Computed values

Formula & Space group & Method & Result \\
\hline
Mo3Co3N & Fd-3m & r2SCAN meta-GGA & PDOS(EF) of molybdenum 4d orbitals per eV per atom of Mo 0.56; PDOS(EF) of cobalt 3d orbitals per eV per atom of Co 0.84; PDOS(EF) of nitrogen 2p orbitals per eV per atom of N 0.085 \\
NiRu4Ir7 & #2 & r2SCAN meta-GGA & Fermi-level density of states g(EF) in the presence of SOC 0.97 per eV per atom; cohesive energy with SOC 6.16 eV atom⁻¹ \\